compound & symmetry & functional & magnetic moment [μB/atom] \\
\hline
Hg$_{6}$Al(BF$_{4}$)As$_{2}$Te$_{2}$F$_{4}$ & No. 156 & r²SCAN+rVV10 & 0.00 \\